- InGaZnO4 with an amorphous structure, Ga atom (bonded to 4 O; 2.27 Å from the defect) at interstitial H (charge +1; as a hydroxyl; nearest metals Ga at 2.3 Å, Ga at 2.4 Å, Zn at 2.6 Å, Zn at 2.6 Å and Ga at 2.9 Å): HSE06 on r2SCAN geometries (remark: such values missed their lab check; a learned potential made the glass) NQCC C_Q for Ga-71 -11.4 MHz
- Ga2O3 with an amorphous structure, Ga atom (bonded to 4 O; 3.49 Å from the defect) at an O vacancy (charge 0; the missing O was bonded to 3 Ga; nearest metals Ga at 1.5 Å, Ga at 1.6 Å, Ga at 2.2 Å, Ga at 3.4 Å and Ga at 3.5 Å): HSE06 on r2SCAN geometries (remark: such values missed their lab check; a learned potential made the glass; the sign means little, as η is near 1) NQCC C_Q for Ga-71 13.5 MHz
- amorphous In-Ga oxide (In:Ga = 1:2), Ga atom (with a share of the trapped electrons; neighbours O at 1.90, 1.92 and 1.94 Å; nearest metal Ga at 2.42 Å; 1.83 Å from the defect) at an O vacancy (charge 0; the missing O was bonded to 4 Ga; nearest metals Ga at 1.8 Å, Ga at 2.1 Å, Ga at 2.3 Å, Ga at 2.3 Å and Ga at 3.2 Å): HSE06 on r2SCAN geometries (remark: such values missed their lab check; a learned potential made the glass) NQCC C_Q for Ga-71 -28.0 MHz, asymmetry η_Q of the quadrupole coupling tensor 0.24
- a-InGaZnO (In:Ga:Zn = 1:4:1), Ga atom (bonded to 4 O at 1.83 to 1.87 Å) (the 4th highest in coupling of 4 such), defect-free, quenched sample 1: HSE06 on r2SCAN geometries (remark: such values missed their lab check; a learned potential made the glass) NQCC C_Q for Ga-71 -15.8 MHz